Calculated properties

Within transition-state theory on RPBE//r2SCAN+rVV10, the etch step *TaOCl + *Cl → TaOCl2(g) (the Ta is an adatom, and takes Cl from the terrace) on Ta(110) with 4.9 Cl/nm² on the terrace (1.23 nm² cell) (remark: not checked against measurements; the products lie above the transition state) is found to have a log10[k(25 °C)/s⁻¹] for crossing the barrier of 3.5, a log10[k(250 °C)/s⁻¹] for crossing the barrier of 7.3 and a log10[k(600 °C)/s⁻¹] for crossing the barrier of 9.4. Within r2SCAN meta-GGA, Sᵢ in cubic Al (Fm3̄m) (most stable site, S next to 4 Al, S taken from S2 gas) (remark: not checked against measurements) is found to have a solution energy without ZPE correction of 1.50 eV and a solution energy E_sol including zero-point energy of 1.54 eV. Within r2SCAN ΔSCF on r2SCAN+rVV10 geometries, a C atom (in C5H12CuSi; bonded to 3 H and Si; one of 3 alike) of the adsorbed product of the step O-H* + Cu(hfac)(vtms) → O-Cu(vtms)* + Hhfac (vtms = vinyltrimethylsilane) on (1̄11)-oriented monoclinic HfO₂ after surface hydroxylation (2.3 × 10¹⁴ terminal and 2.3 × 10¹⁴ bridging OH groups/cm²) (coverage 0.76 per nm²) (remark: its lab check passed, but had no case like this; the product may have lower forms) is found to have a C 1s binding energy (referenced to the vacuum level of the adsorbate-free surface, calibrated to one measured line) of 289.44 eV. Within a mean-field microkinetic model on RPBE//rev-vdW-DF2 (worse than guessing on published processes), MoO₂Cl₂/SiH₃CH₃ thermal ALD of MoSi₂ on Mo/Si-terminated tetragonal MoSi₂(110) (doses: 10 Pa for 2 s then 100 Pa for 10 s, with 5 s purges) (remark: this model missed its lab check; saturation is unsure, as dense layers rebuild the surface; self-limited growth; the cycles swing, perhaps falsely, and their mean is taken) is found to have a net per-cycle Mo growth at 400 °C of 2.9 atoms/nm² and a net per-cycle Si growth at 400 °C of 5.8 atoms/nm². Within PBEsol ΔSCF on r2SCAN geometries, the Si_{In}–Va_{In} complex in zinc-blende InP (F4̄3m) (charge -2, atom: P with 1 Si at 2.23 Å and 2 In at 2.58 Å, 2.2 Å from the defect) (remark: such values missed their lab check, which had only other elements; one k-point can split like atoms by about 0.3 eV) is found to have a P 2p BE shift vs. pristine crystal of -0.55 eV. As_Si substitutional defect at the coincidence-site interface of tetragonal-phase MoSi₂(110) and N-terminated TiN(111) (one solute atom per 0.71 nm², matched at 4:9 surface cells, rotated by 0.1°, TiN strained by 0.9% and 0.6%) was studied in r2SCAN meta-GGA (remark: not checked against measurements; an idealized interface, with no sites tried inside the TiN; the fracture surfaces are metastable), where its free surface segregation energy, bulk MoSi₂ substitutional site → MoSi₂ fracture surface (negative when surface-bound) equals -2.09 eV. The Hf_{Si}–Va_{N} complex in beta-Si₃N₄ (on the N site with 3 Si neighbours at a mean 1.73 Å, net spin 1 μB at charge 0 and 0 μB at charge -1) was studied in r2SCAN meta-GGA (remark: such values missed their lab check), where its E_rel (q = 0, from the q = -1 geometry) equals 0.72 eV, its Huang–Rhys factor in charge state 0, starting from the geometry of charge state -1 equals 14, its energy of the effective phonon mode at charge 0, 1D configuration coordinate for the 0/-1 transition equals 41 meV, its E_rel (q = -1, from the q = 0 geometry) equals 0.73 eV, its Huang–Rhys factor in charge state -1, starting from the geometry of charge state 0 equals 14 and its energy of the effective phonon mode at charge -1, 1D configuration coordinate for the 0/-1 transition equals 42 meV. The O_{C}–Hᵢ complex in 4H-SiC (on the quasi-cubic site of C, net spin 1 μB at charge 0 and 0 μB at charge -1, in a metastable form at charge 0) was studied in HISS (remark: this method missed its lab check), where its acceptor ionization energy (0/-1) equals 3.42 eV and its transition level ε(0/-1) measured down from the CBM equals 0.26 eV. Within r2SCAN+rVV10, the band of the skeletal bend at N bonded to two C and Si (mixed with the torsion of CH3 bonded to C; skeletal bend at CH2 bonded to C and N; the lower in wavenumber of 2 such; one mode per cell) at the reacting site before the step O-H* + O-SiH2(NEt2)* → (O)2SiH2* + HNEt2 (earlier: SiH2(NEt2)2 binds at O-H and loses NEt2 as HNEt2) on a-InGaZnO₄ (6.9 OH/nm²) (1.2 nm² cell) (remark: not checked against measurements; one small patch, and a learned potential made the glass) is found to have a surface-normal component of the infrared intensity per cell of 0.1 km/mol. Si on Al's site next to Ti on Al's site in wurtzite AlN (P63mc) (charge +1, C1 symmetry) was studied in r2SCAN meta-GGA, where its average distance between the defect Si atom and 4 neighboring N atoms equals 1.770 angstrom and its net μ_spin equals 1 Bohr magnetons. RuOF₄* → RuF₄* + O* on Ru(0001) already carrying 4.9 × 10¹⁴ C₂H₅/cm² (1.02 nm² cell) was studied in r2SCAN+rVV10//rev-vdW-DF2 (remark: the same calculation in rev-vdW-DF2 missed its lab check on clean surfaces' barriers; the layer has a lower arrangement that the search missed; the saddle has no imaginary mode on a rigid slab; the search may have missed a lower arrangement of the layer), where its transition-state energy relative to the adsorbed reactant equals 0.24 eV and its difference in gas-referenced transition-state energy between the covered and clean surfaces (covered − clean) equals 0.02 eV. F on O's site next to a vacancy of O in alpha-quartz GeO2 (P3121) (charge -1, atom: O with 2 Ge at 1.73 to 1.82 Å, 2.8 Å from the defect) was studied in r2SCAN meta-GGA (remark: the vacancy's electrons may be shared out unevenly), where its ground-state q_Bader(O) equals -1.27 e and its defect-induced change in the Bader charge on oxygen equals -0.01 e. Within rev-vdW-DF2 on r2SCAN+rVV10 geometries, the reaction In-O + H2 → In-H + H-O of one molecule with one In-O bond in a-In₂O₃ (mean over 3 typical bonds) (remark: the same calculation in r2SCAN+rVV10 missed its lab check on reaction energies; a learned potential made the glass; the search is unsure in glasses with a metal; reducing the cations instead may be far more favourable) is found to have a reaction energy ΔE referenced to the isolated molecule and the bare glass, negative if favorable of 1.14 eV. An O atom (bonded to H and C, and to La of the surface; donating an H bond to O) of intact adsorbed iPrOH on bare hexagonal La₂O₃(0001) surface (coverage 0.83 per nm²) was studied in r2SCAN ΔSCF on r2SCAN+rVV10 geometries (remark: its lab check passed, but had no case like this; a little less sure, as it converged slowly), where its O 1s binding energy (referenced to the vacuum level of the adsorbate-free surface, calibrated to one measured line) equals 536.69 eV. a 3-atom Ta cluster on α-cristobalite SiO2(101) with 2.4 OSiMe3 and 2.4 OH per nm² (lowest flat-lying form) was studied in r2SCAN+rVV10 (remark: may include a change of the surface itself; an atom lies within the surface; the flat form may be barely stable, or a saddle; the flat form isn't level), where its minimum Ta-Ta interatomic distance in the cluster equals 2.44 angstrom, its shortest bond length to surface H equals 2.07 angstrom, its cluster charge by Bader (QTAIM) partitioning equals 1.23 e, its net spin magnetization of the cluster by Hirshfeld partitioning equals 0.8 Bohr magnetons and its energy to detach the cluster from the support with its shape held frozen (positive if bound) equals 2.25 eV. In/Ta-substituted BaZrO₃ in the perovskite structure (1 Zr-site In and 1 Zr-site Ta per 8 f.u.) (lowest arrangement found, stress-free, space group P-1, pseudocubic axes a ≤ b ≤ c) was studied in r2SCAN+rVV10 (remark: not checked against measurements; its symmetry isn't settled), where its lattice parameter a equals 4.178 angstrom, its b lattice parameter equals 4.178 angstrom, its c-axis lattice constant equals 4.192 angstrom, its unit-cell volume per formula unit (V/Z) equals 73.17 Å^3 and its average bond angle at the anions bridging octahedra equals 178.8 degrees.